tetragonal Mo<sub>2</sub>LaSrO<sub>8</sub> (I-4) (calculated at 300 K) was studied in r2SCAN+U, where its a-axis κ<sub>ph</sub> within one 100 nm crystallite equals 2.5 W m-1 K-1, its phonon thermal conductivity in the b direction inside one 100 nm grain equals 2.5 W m-1 K-1 and its phonon thermal conductivity in the c direction inside one 100 nm grain equals 2.1 W m-1 K-1.
Within DFT-r2SCAN, stetindite (cerium(IV) orthosilicate) (calculated at 600 K) is found to have an a-axis κ<sub>ph</sub> within one 100 nm crystallite of 4.1 W m-1 K-1, a phonon thermal conductivity in the b direction inside one 100 nm grain of 4.1 W m-1 K-1 and a phonon thermal conductivity in the c direction inside one 100 nm grain of 5.0 W m-1 K-1.
Within DFT-r2SCAN, monoclinic TiSrGe<sub>2</sub>O<sub>7</sub> (C2) (calculated at 600 K) is found to have an a-axis κ<sub>ph</sub> within one 100 nm crystallite of 2.1 W m-1 K-1, a phonon thermal conductivity in the b direction inside one 100 nm grain of 1.5 W m-1 K-1 and a phonon thermal conductivity in the c direction inside one 100 nm grain of 2.1 W m-1 K-1.
Within DFT-r2SCAN, orthorhombic Pr<sub>2</sub>SiO<sub>4</sub>Te (Pbcm) (calculated at 600 K) is found to have an a-axis κ<sub>ph</sub> within one 100 nm crystallite of 1.4 W m-1 K-1, a phonon thermal conductivity in the b direction inside one 100 nm grain of 1.5 W m-1 K-1 and a phonon thermal conductivity in the c direction inside one 100 nm grain of 1.1 W m-1 K-1.